At the SevenNet-l3i5 (machine-learned potential) level, Ir5MgMo4 (P4/mmm, #123) shows a compression modulus of 243 GPa.
At the SevenNet-0 (machine-learned potential) level, C3GeTi4 MAX phase shows a compression modulus of 185 GPa.
According to GGA-PBEsol, AsIn5Sb4 (Cm, #8) has a compression modulus of 45 GPa.
At the GGA-PBEsol level, Ba3F3N (P21/m, #11) shows a compression modulus of 47 GPa.